tetragonal Fe2TiGe [P4/mmm, tetragonal] was studied in DFT (r2SCAN), where its 450 nm reflectance equals 52 %, its 550 nm reflectance equals 53 %, its 633 nm reflectance equals 53 % and its 650 nm reflectance equals 53 %.

tetragonal lithium nitridovanadate [P4_2/nmc, tetragonal] was studied in DFT (r2SCAN), where its absolute value of the nuclear quadrupole coupling constant of nitrogen equals 0.534 MHz and its N NQR frequency ν_NQR (highest line) equals 0.477 MHz.

tetragonal ordered Ba0.5Ca0.5IrN [P-4m2, tetragonal] was studied in DFT (r2SCAN), where its absolute value of the nuclear quadrupole coupling constant of calcium equals 0.338 MHz, its Ca NQR frequency ν_NQR (highest line) equals 0.072 MHz, its EFG tensor eigenvalue V_zz for N equals -4.70 ×10²¹ V/m², its η_Q(N) equals 0.01, its absolute value of the nuclear quadrupole coupling constant of nitrogen equals 2.32 MHz and its N NQR frequency ν_NQR (highest line) equals 1.74 MHz.

Within DFT (r2SCAN), Pt3Cu2 [P-3m1] is found to have an average Pt Bader charge of -0.24 e and an average Cu Bader charge of 0.35 e.

Within DFT (r2SCAN), monoclinic La3Ge2Si4 [C2/m, monoclinic] is found to have a V/N of 22.6 Å³/atom.

CoNi8Ir2 [C2/m] was studied in DFT (r2SCAN), where its ρλ along the worst axis equals 12.8 ×10⁻¹⁶ Ω m² and its transport spin polarization P_t equals 23 %.

hexagonal Y2NiP2 [P6_3/mmc, hexagonal] was studied in DFT (r2SCAN), where its Re ε_r at 633 nm wavelength equals 5.0 and its dielectric loss factor ε″ at 633 nm wavelength equals 10.

Within DFT (r2SCAN), tetragonal Nb4Ir5Zn [P4/mmm, tetragonal] is found to have a Re ε_r at 633 nm wavelength of 13 and a dielectric loss factor ε″ at 633 nm wavelength of 24.